First-principles data

We ran DFT-HSE06 on Y-site Sc (Sc_Y) (10-fold site) in Y3Pd2 [No. 148] (1 in 18) and found that its electronic DOS in a window of about ±0.4 eV centered on the Fermi energy is 0.800 states/eV per atom.